Computed values

ordered Sn0.5Ge0.5S0.5Se0.5 (Pmc21, No. 26), two-dimensional crystal, 4 layers by HSE06@PBE => calculated lowest direct band-gap energy E_dir 1.504 eV
Laves phase KBi2, Bi-site Ag (Ag_{Bi}), 1 in 16 by LDA (remark: doubtful: the k-mesh, or the interpolation on it, may be too coarse) => ΔE_sub 0.75 eV
chalcopyrite MgSiN2 by LDA => calculated largest gap near EF 3.391 eV, calculated energy gap between occupied and unoccupied states 3.391 eV; vs experimental value: MgSiN2 (Pna21): band gap 5.6 eV (X-ray emission and absorption)
TaRe2 (I4/mmm) by PBEsol (remark: doubtful: the k-mesh, or the interpolation on it, may be too coarse) => near-Fermi-level density of states (DOS, window half-width ≈ 0.4 eV) 0.646 states/eV per atom
WSTe (P63mc, No. 186), two-dimensional crystal, 2 layers by HSE06@PBE (remark: doubtful) => CBM depth below vacuum 2.75 eV
Nd2CuO4 (I4/mmm, No. 139), (100) face, 5.8 Å film by SevenNet-l3i5 (machine-learned potential) => specific surface energy 1.11 J/m2
CrTiN2 (P4/mmm), O substituting for N (next to 2 Cr and 4 Ti), 1 in 16 by PBE => net spin magnetization integrated over the cell 19.44 μB, maximum local spin moment 2.498 μB
ordered Hf0.25Zr0.25Ti0.5O2 (C222, No. 21) by PBEsol (remark: doubtful) => orientationally averaged effective hole mass (harmonic average) 2.592 mₑ
HfTaSe2Te2 (Pm, No. 6) by PBE => near-Fermi-level density of states (DOS, window half-width ≈ 0.2 eV) 0.446 states/eV per atom
ZrNb2 (Fd-3m), Hf substituting for Zr, 12.5% Hf by optB88-vdW => near-Fermi-level density of states (DOS, window half-width ≈ 0.4 eV) 1.519 states/eV per atom
AlB3N4 (P-43m) by PBE (remark: doubtful: it includes the strain energy of another functional's geometry) => enthalpy of mixing ΔH_mix from the F-43m end members BN and AlN 298.3 meV atom⁻¹
Cd6Zn4S6TeSe3 (P1) by PBE => conduction-band effective mass 0.12 mₑ